Compound; Symmetry; Case; Theory; Remark; Result; lab value
tetragonal IrFe5; P4/mmm, #123; -; r²SCAN+SOC; -; "magnetic anisotropy constant 0.089 MJ/m³; magnetic anisotropy energy 0.0082 meV per magnetic atom"; -
chalcopyrite CuGaS2; I-42d; on the r2SCAN structure; G0W0 from r²SCAN, plus r²SCAN's shift by spin-orbit coupling; -; calculated least direct gap 2.15 eV; band gap = 2.38 eV (chalcopyrite, 298 K)
rhombohedral Au3K2RbP2; R-3m, #166; -; r²SCAN+rVV10; -; "field gradient Vzz (Au) -52.8 ×10²¹ V/m²; field gradient's asymmetry (Au) 0.09; quadrupole coupling size (Au) 699 MHz; highest NQR line (Au) 350 MHz"; -
tetragonal Pt12Fe3V; P4/mmm, #123; -; r²SCAN+SOC; -; "magnetic anisotropy constant 0.80 MJ/m³; magnetic anisotropy energy 0.29 meV per magnetic atom; magnetic anisotropy field 6.8 T; magnetic hardness parameter 3.38; bound on the energy product 18 kJ/m³"; -
P4/nmm TmOI(001) on R-3 Ba2BiSbO6(01-12); -; -; r²SCAN+rVV10 with HSE06 band edges; 4f levels left out; "valence offset (film less substrate) -1.32 eV; conduction offset (film less substrate) 0.09 eV"; -
hexagonal Al4GaW; P6322, #182; -; r2SCAN; -; mean Bader charge (W) -3.05 e; -
FrCuMnF6; P-1; -; r²SCAN+U; -; electron effective mass 8.40 electron masses; -
monoclinic V3BaO8; P21/m, #11; 300 K; r²SCAN+U; -; "four phonon percent of heat carrying phonons scattering 11; tunnelling percent of conductivity 37"; -
tetragonal Au2NbZrGe4; P4mm, #99; gold-197 Mössbauer spectra; r2SCAN; -; "quadrupole splitting (Au) 1.46 mm/s; field gradient Vzz (Au) 13.8 ×10²¹ V/m²; field gradient's asymmetry (Au) 0.00"; -
Ti2Au2In; P4/mbm; -; r2SCAN; -; best other order less best altermagnet 4.2 meV per magnetic atom; -
I41md NbAs(001) on P42/nmc ZrO2(001); -; -; r²SCAN+rVV10; this method failed a lab check: work of separation; work of separation 1.75 J/m²; -
rhombohedral In2MnCaCl6; R-3, #148; -; r²SCAN+SOC; -; "orbital moments (spins along c, Mn) 0.004 μB; orbital moments (spins along a, Mn) 0.004 μB"; -